- CSiO4 [P-6m2]: PBE ρ_calc 2.121 g/cm3, average nearest-neighbor distance 1.431 Å, unit-cell parameter a 4.864 Å, lattice parameter c 7.954 Å, average distance from the C site to its 4 nearest neighbors 1.374 Å
- Mn₄Ni₃Pd [Im3̄m], +3% (111) biaxial strain: LDA (remark: doubtful) strain-induced change in total energy 23.71 meV atom⁻¹